Simulation summary

A Zn atom (bonded to 5 O; 2.57 Å from the defect) at interstitial H (charge -1; as a hydroxyl; nearest metals Zn at 2.4 Å, Zn at 2.6 Å, In at 2.8 Å, Zn at 3.2 Å and In at 3.3 Å) in low-density amorphous InGaZnO4 (5.53 g/cm³) was studied in r²SCAN (remark: not checked against measurements; a learned potential made the glass; metals trap two of the electrons, and in HSE06 such forms are almost never as stable as charge +1; without the cell's charged background, about 0.2 eV higher per unit of positive charge; with the core hole its sign may differ), where its Zn 1s XPS binding energy shift (initial-state approximation) referenced to the mean of all Zn sites in the defect-free film equals -0.36 eV and its change in the atom's initial-state Zn 1s binding energy on introducing the defect equals -0.12 eV.